According to PBEsol, Li at the Cu position in GaCuZrGe [P4/nmm, No. 129] (1-in-8 replacement) has a density of states within about 0.4 eV of the Fermi level of 0.471 states/eV per atom.
At the r2SCAN level, Zn substituting for In in Ba4In2O [I41/amd] (1 in 8) shows a density of states within about 0.4 eV of the Fermi level of 0.428 states/eV per atom.
According to r2SCAN, Co2Nb [Cmcm, No. 63] has a density of states within about 0.4 eV of the Fermi level of 1.141 states/eV per atom, a spin polarisation near the Fermi level of -20.11 % and a largest spin moment on one atom of 1.804 μB.
According to HSEsol, a neutral Pt-on-Ca antisite in Ca2Pt3Cu [R-3m] (24-atom cell) has a density of states within about 0.4 eV of the Fermi level of 0.311 states/eV per atom.